Computed values

r2SCAN meta-GGA predicts that Cu₂MgO₃ (Pmmn) has an average second-order on-site IFC of Cu atoms of 217 N/m, an average second-order on-site IFC of Mg atoms of 162 N/m and an average second-order on-site IFC of O atoms of 181 N/m.

r²SCAN+rVV10 predicts that LiOH·H₂O (C2/m) has a cV(298 K) of 1.75 J g⁻¹ K⁻¹.